Q: What does r2SCAN give for an Al vacancy near the interface of Si₃N₄ on polar Al₀.₂₅Ga₀.₇₅N surfaces (d = 1.4 Å from interface 2 into Al₀.₂₅Ga₀.₇₅N, (000-1) N-face of Al₀.₂₅Ga₀.₇₅N abutting Si₃N₄, NN: 4 N) (remark: one site in one model; a metastable level in HSE06; includes a wider rearrangement of the stack; the same calculation in HSE06 missed its lab check)?
A: The E(+3/+2) − EV, with EV of Al₀.₂₅Ga₀.₇₅N is 0.78 eV and the E(+2/+1) − EV, with EV of Al₀.₂₅Ga₀.₇₅N is 0.59 eV.

Task: estimate the HSE06 ΔSCF on r2SCAN+rVV10 geometries result for a C atom (bonded to 3 H and C; 3.8 Å above the adsorbate-free surface's top heavy atom; one of 2 alike) of intact adsorbed SiH2(NEt2)2 on dried amorphous SiO₂ surface with strained, exposed Si and a free OH density of 1.4 nm⁻² (θ = 0.69 nm⁻²) (remark: not checked against measurements; one small patch, and a learned potential made the glass; the surface is metastable, as it has a lower form; at best metastable, as a reacted form is lower).
Answer: C 1s core-level shift (CLS) relative to C bonded to 3 H and C in gas-phase SiH2(NEt2)2 1.07 eV

Task: estimate the RPBE ΔSCF on r2SCAN+rVV10 geometries result for a C atom (in C10H14CuO4; bonded to H and 2 C, and to Cu of the surface) of the adsorbed product of the step Cu(acac)2 → Cu(acac)* + acac* on bare Cu(111) (coverage 1.14 per nm²) (remark: not checked against measurements; the product may have lower forms).
Answer: C 1s BE shift from C with 4 bonded H neighbors in CH₄ vapor (WF of the adsorbate-free surface added) -2.38 eV

Q: What does r2SCAN give for polar orthorhombic (Pca21) ZrO2 with N on 3.12% of the anion sites and compensating vacancies on 1.56% of the O sites ((111) film at +2% biaxial strain, Zr32O61N2 cell, uniform polarization reversal with oxygen crossing the cation planes, through Pbcm) (remark: the same calculation in r2SCAN+rVV10 missed its lab check; real films switch at far lower fields)?
A: The theoretical intrinsic coercivity from the steepest slope of the polarization-reversal path, forward is 16.1 MV/cm and the intrinsic coercive field from max. dE/dP along the path, backward switching is 14.9 MV/cm.

Task: estimate the PBEsol result for perovskite SrZrO3 with 6 Hf for Zr in 8 formula units (one quasi-random cell, stress-free, space group P21/m) (remark: not checked against measurements).
Answer: min. optical phonon freq. at Γ (40 atoms/cell, no NAC) 67 1/cm and maximum optical phonon frequency at Γ (40-atom cell, LO–TO splitting neglected) 802 1/cm

Q: What does PBEsol on HSE06 geometries give for Si on La's site next to a vacancy of La in hexagonal La2O3 in P-3m1 (charge -1, spin 1/2, about C1 symmetry, nucleus: La with 7 O at 2.37 to 3.04 Å, 3.04 Å from the atom with the most spin) (remark: this charge is never the stable one)?
A: The Voronoi atomic spin population ρ is 0.000 electrons.

Task: estimate the ωB97M-V/C-PCM//B3LYP-D4 result for the aqueous cleavage of the Si-Sb bond of SiF3-SbH2 (a cluster model of antimony-doped silicon) by water (3 further explicit waters, in pure water, associative path) (remark: this method missed its lab check).
Answer: ΔG of the reactant complex vs. separated reactants (25 °C) 28.2 kJ mol⁻¹, G_rel of the Si–O bond-forming, H-transfer transition state TS1 (25 °C, zero at separated reactants) 55.3 kJ mol⁻¹, Gibbs free energy at 25 °C of adduct intermediate Int1 referenced to the infinitely separated reactants 24.3 kJ mol⁻¹, G(TS2) − G(separated reactants) for the Si–Sb bond-breaking step at 25 °C 56.3 kJ mol⁻¹, Gibbs energy of the 2nd intermediate with respect to the infinitely separated reactants at 25 °C (bond ruptured, new group attached to the centre) 43.8 kJ mol⁻¹ and ΔG(TS3, 3 H transfers) vs. separated reactants at 25 °C 50.3 kJ mol⁻¹

Q: What does r2SCAN+rVV10 on rev-vdW-DF2 geometries give for an ordered monolayer of the thiol C8H18S (R-SH → RS* + ½ H2, R = octyl) on pristine Ru(10-10) (3.49 × 10¹⁴ molecules/cm², 2 per cell) (remark: not checked against measurements)?
A: The energy change per molecule on reaction of the gas with the uncoated surface (negative if energy is released) is -3.15 eV and the substrate work function before coating is 4.83 eV.

Task: estimate the ωB97M-V/C-PCM//B3LYP-D4 result for the aqueous cleavage of the Ge-Cl bond of Ge(OH)3-Cl by H3PO4 (3 further explicit waters, etchant at 1 mol/L, associative path) (remark: this method missed its lab check).
Answer: Gibbs free energy at 25 °C of adduct intermediate Int1 referenced to the infinitely separated reactants -16.7 kJ mol⁻¹

Task: estimate the transition-state theory on RPBE//r2SCAN+rVV10 result for the reaction NH2* + H2O2 → OOH* + NH3 (surface group's replacement) on amorphous Si3N4 with 4.3 NH2 and 4.3 NH per nm² (computational cell spanning 1.16 nm^2) (remark: not checked against measurements; its edge-sharing tetrahedra may be unusually reactive; one patch of a glass that a learned potential made).
Answer: log10(kf/s⁻¹) at 400 °C starting from the adsorbed pre-reaction complex 2.6

Q: What does r2SCAN molecular dynamics give for one impact of a neutral 25 eV Ar atom on Si(100)-(2×1), with one OH and one H on each dimer, and every OH on the same side of the row, after 3.4 exchanges per nm² of OH for Cl (incident along the normal, on a line that passes 1.39 Å from Cl 1.9 Å above the top and 1.74 Å from Si 0.1 Å below the top, slab at 0 K) (remark: one trajectory, not a mean)?
A: The max. recoil energy (target Cl atoms) is 5.84 eV.

Q: What does CCSD(T)//ωB97X-D3(BJ) give for the gas-phase dissociative electron attachment e⁻ + GaF3(SMe2) → GaF2(SMe2)⁻ (as loosely held pieces) + F (remark: not checked against measurements)?
A: The minimum energy thermochemically required for the reaction at 0 K is 3.22 eV.

Task: estimate the r2SCAN result for a Zn atom (bonded to 5 O; 3.07 Å from the defect) at interstitial H (charge +1; as a hydroxyl; nearest metals Zn at 2.4 Å, Zn at 2.5 Å, Zn at 2.5 Å, In at 2.6 Å and In at 2.7 Å) in amorphous indium gallium zinc oxide with an atomic ratio of In:Ga:Zn = 5:1:3 (remark: not checked against measurements; a learned potential made the glass; the structure isn't a minimum in HSE06; includes a lasting rearrangement of the glass; without the cell's charged background, about 0.2 eV higher per unit of positive charge; with the core hole its sign may differ).
Answer: initial-state ΔBE(Zn 1s) vs. the Zn mean in the defect-free film -0.07 eV and initial-state contribution to the Zn 1s binding energy shift, referenced to the same atom with no defect present 0.09 eV

Task: estimate the PBEsol on r2SCAN+rVV10 geometries result for a wurtzite Al₀.₆₇Sc₀.₃₃N(0001) capacitor with short-circuited Mo(110) electrodes (8 cation planes thick, ordered alloy with zigzag chains of the rarer cation, bcc Mo strained to fit the film, single domain, with Mg in place of all the outermost cations at its top interface, at the bottom electrode) (remark: the same calculation in r2SCAN+rVV10 missed its lab check; an interface reacted; includes any change in the interface's bonding).
Answer: n-type SBH difference between polarization states (away from minus toward the electrode) -0.47 eV

Q: What does non-spin-polarized r2SCAN+rVV10//rev-vdW-DF2 in VASP give for the reaction Al(Me-amd)Cl2* → AlCl2* + Me-amd* on Ni2Al3(10-11) (Me-amd: N,N'-dimethylacetamidinate) (remark: the same calculation in rev-vdW-DF2 missed its lab check; these minima needn't be the lowest)?
A: The forward reaction barrier relative to the local minimum directly before the TS is 0.063 eV and the reverse Ea from the product-side minimum next to the TS is 0.015 eV.

Q: What does RPBE//rev-vdW-DF2 give for C₂H₅ adsorbed on a Rh(111) slab already carrying 2.5 Me-amd per nm² (1.57 nm² cell, Me-amd: N,N'-dimethylacetamidinate) (remark: the same calculation in rev-vdW-DF2 missed its lab check on clean surfaces)?
A: The formation energy ΔEf with respect to gaseous CH₄ and H₂ is 2.16 eV.

Q: What does r2SCAN give for one hydrogen atom introduced into the amorphous Ti₄₂C₁₇N₄₁ structure (in one cell, at the most stable site, with nearby atoms C 1.10, C 2.15, Ti 2.34 Å away) (remark: a learned potential made the glass)?
A: The lowest of the three local vibrational mode (LVM) frequencies of H in the frozen host is 667 1/cm, the partial-Hessian vibrational frequency (only the H atom displaced, middle of three modes) is 1258 1/cm and the ν_max of the three H modes (host fixed) is 2839 1/cm.

Task: estimate the RPBE//r2SCAN+rVV10 result for the etch step CHF3(g) → CHF2 (on 1 P) + F (on 1 In) (CHF3 breaking its C-F bond) on clean InP(110) (in-plane supercell area: 1.47 nm2) (remark: not checked against measurements).
Answer: binding energy of the reactant on the surface before reaction (negative if bound) 0.07 eV and reaction energy ΔEr from the isolated reactants to the product -0.25 eV

Q: What does r2SCAN+rVV10 with HSE06 band edges give for vanadium (V, which isn't a vacancy) on Mg's site in Mg3CdTe4 in P-43m (an ordered alloy) (remark: such peaks were too low in GaN; this method missed its lab check on levels)?
A: The peak emission energy Eem for electron capture at charge +1 (if radiative) is 1.19 eV.

Task: estimate the PBEsol result for the band of the O-H stretch of OH bonded to Al and Hf (one mode per cell) at the reacting site after the step O-H* + AlMe3 → O-AlMe2* + CH4 on hydroxylated monoclinic HfO2(-111), with 2.3 terminal OH and 2.3 bridging OH per nm² (1.3 nm² cell) (remark: not checked against measurements; the product may have lower forms).
Answer: surface-normal component of the infrared intensity per cell 0.5 km/mol

Task: estimate the r2SCAN result for an O atom (bonded to 2 In and 1 Zn; to 2 In and 2 Zn without the defect; 2.99 Å from the defect) at an O vacancy with one H 3.9 Å away (charge -1; as H on metal; the missing O was bonded to 2 In and 1 Zn; the metals nearest to the vacant site are Ga at 1.1 Å, Zn at 1.8 Å, Zn at 2.0 Å, In at 3.3 Å and Zn at 3.4 Å) in amorphous indium gallium zinc oxide with an atomic ratio of In:Ga:Zn = 3:1:1 (remark: not checked against measurements; a learned potential made the glass; it may ionize in a larger cell; metals trap two of the electrons, and in HSE06 such forms are almost never as stable as charge +1; without the cell's charged background, about 0.2 eV higher per unit of positive charge; with the core hole its sign may differ).
Answer: initial-state ΔBE(O 1s) vs. the O mean in the defect-free film -0.01 eV and initial-state contribution to the O 1s binding energy shift, referenced to the same atom with no defect present 0.10 eV

Task: estimate the harmonic transition-state theory on RPBE//rev-vdW-DF2 result for the reaction NH3* → NH2* + H* on Ir(111) precovered with 7.8 CO per nm² (1.03 nm² cell) (remark: the layer rearranges into a higher form than its reference, and a lower one may exist).
Answer: log10 of the forward rate constant in s⁻¹ at 200 °C -0.4, log10 of the forward rate constant in s⁻¹ at 300 °C 2.0, log10 of the forward rate constant in s⁻¹ at 400 °C 3.7, log10 kb (s⁻¹ per site, unit coverages) at 300 °C 5.9 and log10 of the reactive sticking probability at 300 °C, assuming no blocking by the layer -14.8

Q: What does LAK on r2SCAN geometries give for an O atom (bonded to 1 In and 2 Ga at 1.81 to 2.33 Å) in amorphous indium gallium zinc oxide with an atomic ratio of In:Ga:Zn = 2:1:2 (undefected host, quenched structure no. 5) (remark: such values missed their lab check; a learned potential made the glass)?
A: The ¹⁷O quadrupolar coupling constant C_Q is 4.93 MHz.

Task: estimate the optB88-vdW//rev-vdW-DF2 result for C₂H₅* on Al/Ru-terminated RuAl(110) (remark: the same calculation in rev-vdW-DF2 missed its lab check).
Answer: formation energy ΔEf with respect to gaseous CH₄ and H₂ 0.91 eV

Task: estimate the r2SCAN+rVV10 on rescaled r2SCAN geometries result for Ar migration by the interstitial mechanism in IrO2 in P42/mnm (remark: not checked against measurements; the small cell strains the saddle, raising its energy).
Answer: activation barrier for 3D migration neglecting zero-point vibrational energy 2.85 eV and ZPE-corrected 3D migration barrier (ZPE from r2SCAN) 2.84 eV

Q: What does rev-vdW-DF2 give for the H penetration TS at TiSi(210) (Si/Ti-terminated) (axes b < c < a, the most weakly bound atom of an adsorbed layer of 10.3 H atoms/nm² (10 per cell), with the others left on the surface, between its most stable site up to 2.15 Å deep and that 2.15 to 4.3 Å deep) (remark: the saddle leads to a state with another adatom moved)?
A: The perpendicular height of hydrogen measured from the outermost atoms of the clean surface is -2.81 angstrom, the distance between H and the closest Si atom is 1.72 angstrom, the distance between H and the closest Ti atom is 1.72 angstrom, the distance from H to its nearest H neighbor in the adlayer is 3.66 angstrom and the Bader net atomic charge Q(H) is -0.66 e.

Task: estimate the HSE06 result for an H interstitial near where pseudomorphic Al₀.₅Ga₀.₅N meets the (0001) face of GaN (6.3 Å into Al₀.₅Ga₀.₅N off interface 1, where GaN presents its Ga face (0001) to Al₀.₅Ga₀.₅N, +1 configuration bonded to 1 Ga + 1 N, -1 configuration bonded to 2 Al + 1 Ga) (remark: one site in one model; its depth differs with its charge; this method missed its lab check; includes rebonding).
Answer: mass-weighted atomic displacement on charge capture or emission, ΔQ (+1/-1) 7.5 amu^½ Å

Task: estimate the r2SCAN result for diffusion of the Si vacancy along the Σ3 (112)[1-10] symmetric tilt grain boundary in fluorite CoSi2 (remark: not checked against measurements).
Answer: defect formation energy at the boundary minus that of the same defect in bulk CoSi₂ -0.78 eV

Q: What does RPBE//rev-vdW-DF2 give for adsorbed SiH₃Cl → adsorbed SiH₃ + adsorbed Cl on Co/Si-terminated CoSi(100) bearing 2.6 acac ligands per nm² (1.56 nm² cell, acac: acetylacetonate) (remark: the barrier may be too high, as the path starts above the reactants' lowest state; the clean surface's cell may differ in width)?
A: The ETS(covered) − ETS(clean), both relative to the gas phase is 1.66 eV.

Task: estimate the r2SCAN result for an In atom (bonded to 5 O; 3.22 Å from the defect) at an O vacancy (charge 0; the missing O was bonded to 2 In and 1 Ga; nearest metals Ga at 1.5 Å, In at 1.6 Å, In at 2.3 Å, In at 3.2 Å and In at 3.5 Å) in amorphous In-Ga-Zn oxide (In:Ga:Zn = 10:1:1) (remark: not checked against measurements; a learned potential made the glass; with the core hole its sign may differ).
Answer: initial-state ΔBE(In 1s) vs. the In mean in the defect-free film 0.21 eV and initial-state contribution to the In 1s binding energy shift, referenced to the same atom with no defect present -0.03 eV

Q: What does ωB97M-V/C-PCM//B3LYP-D4 give for the H₃PO₄-promoted aqueous-phase hydrolysis of the Si-N linkage in the Si(NH₂)₃-NHSi(CH₃)₃ cluster representing SiCN (extra explicit waters: 3, etchant: 1 M, mechanism: associative, path: alternative to the lowest found) (remark: this method missed its lab check; rough, as a constrained structure stands in for a saddle; ωB97M-V's Si-N barriers are far below those from measured etch rates)?
A: The activation free energy at 25 °C (largest rise from the reactants or any earlier minimum) is 43.4 kJ mol⁻¹.

Q: What does G0W0@ωB97X-D3(BJ)//ωB97X-D3(BJ) give for gaseous TaI4 (name: tantalum tetraiodide) (remark: not checked against measurements)?
A: The BE of occupied level 1 (levels counted from the highest, degeneracies grouped) is 6.8 eV, the BE of occupied level 2 (levels counted from the highest, degeneracies grouped) is 9.7 eV, the BE of occupied level 3 (levels counted from the highest, degeneracies grouped) is 10.7 eV, the BE of occupied level 4 (levels counted from the highest, degeneracies grouped) is 11.2 eV, the BE of occupied level 5 (levels counted from the highest, degeneracies grouped) is 11.3 eV and the BE of occupied level 6 (levels counted from the highest, degeneracies grouped) is 11.5 eV.